Computed values

r2SCAN+rVV10 run on Mn₂MoO₆ [P4₂/mnm] finished: calculated minimum direct band gap = 0.76 eV
HSE run on rhombohedral Bi₂Se₃ finished: calculated minimum direct band gap = 0.82 eV [measured: band gap 0.27 eV (tetradymite, 298 K)]